At the PBEsol level, W replacing Ta in LiNbO3-type LiTaO3 (sublattice concentration 1/8) (remark: doubtful) shows a total spin magnetic moment of the cell of 0.331 μB and a highest spin magnetic moment among all atomic sites of 0.186 μB.

At the LDA level, Cd substituting for Bi (site 1 of 2) in ScBi2AlO6 [R3] (25% Cd) shows a total spin magnetic moment of the cell of 0.935 μB and a highest spin magnetic moment among all atomic sites of 0.121 μB.

According to PBE+D3(BJ), a neutral missing Ga atom in InGaO3 [R-3, #148] (40-atom simulation cell) has a total spin magnetic moment of the cell of 2.999 μB and a highest spin magnetic moment among all atomic sites of 0.407 μB.

At the PBEsol level, a neutral missing N atom (site 1 of 4) in α-Si3N4 [P31c, #159] (28-atom simulation cell) shows a total spin magnetic moment of the cell of 1 μB and a highest spin magnetic moment among all atomic sites of 0.089 μB.

At the PBE level, V substituting for Ge in GeSnO4 [Cmmm] (1 in 4) shows a total spin magnetic moment of the cell of 1 μB and a highest spin magnetic moment among all atomic sites of 0.771 μB.

According to LDA, a neutral missing B atom (site 1 of 2) in BN [P-6m2, #187] (48-atom simulation cell) has a total spin magnetic moment of the cell of 3 μB and a highest spin magnetic moment among all atomic sites of 0.661 μB.

According to PBE+D3(BJ), a neutral missing Ge atom (4-fold site) in ordered Ge1.5Si1.5N4 [R-3m, #166] (28-atom simulation cell) (remark: doubtful) has a total spin magnetic moment of the cell of 0.105 μB and a highest spin magnetic moment among all atomic sites of 0.024 μB.

According to PBEsol, a neutral Sc antisite on the Nb site in wolframite-type ScNbO4 [P2/c, #13] (24-atom simulation cell) has a total spin magnetic moment of the cell of 2 μB and a highest spin magnetic moment among all atomic sites of 0.315 μB.

According to HSE06, a neutral missing N atom (site 3 of 6) in ordered Ga0.5Al0.5N [Cm, #8] (24-atom simulation cell) (remark: doubtful) has a total spin magnetic moment of the cell of 0.500 μB and a highest spin magnetic moment among all atomic sites of 0.047 μB.

According to AM05, a neutral Zr antisite on the Pb site in ordered PbZr0.5Ti0.5O3 [Pmm2, #25] (30-atom simulation cell) (remark: doubtful: the moment doesn't fit the electron count, so bands are partly filled on this k-mesh) has a total spin magnetic moment of the cell of 1.424 μB and a highest spin magnetic moment among all atomic sites of 0.404 μB.

At the revPBE level, a neutral missing O atom (next to 1 Ti) in BaTiO3 [Amm2, #38] (30-atom simulation cell) (remark: doubtful: the moment doesn't fit the electron count, so bands are partly filled on this k-mesh) shows a total spin magnetic moment of the cell of 1.429 μB and a highest spin magnetic moment among all atomic sites of 0.300 μB.

According to PBEsol, a neutral Cu vacancy in Sr3Sc2Cu2O5S2 [I4/mmm] (28-atom cell) (remark: doubtful: the moment doesn't fit the electron count, so bands are partly filled on this k-mesh) has a total spin magnetic moment of the cell of 0.689 μB and a highest spin magnetic moment among all atomic sites of 0.105 μB.

At the PBE level, a neutral missing Ga atom in ordered CuGa0.5Al0.5O2 [P-3m1, #164] (32-atom simulation cell) (remark: doubtful) shows a total spin magnetic moment of the cell of 0.020 μB and a highest spin magnetic moment among all atomic sites of 0.004 μB.

At the PBE level, N replacing O in scheelite-type NaReO4 (dopant: N, 12.5%) shows a total spin magnetic moment of the cell of 1 μB and a highest spin magnetic moment among all atomic sites of 0.468 μB.

At the r2SCAN+D4 level, S replacing I in SbSeI [Pnma, #62] (sublattice concentration 1/8) shows a total spin magnetic moment of the cell of 1 μB and a highest spin magnetic moment among all atomic sites of 0.169 μB.

According to rev-vdW-DF2, Zn replacing In in ordered In0.25Ga0.75S [P3m1, #156] (sublattice concentration 1/4) (remark: doubtful) has a total spin magnetic moment of the cell of 0.101 μB and a highest spin magnetic moment among all atomic sites of 0.009 μB.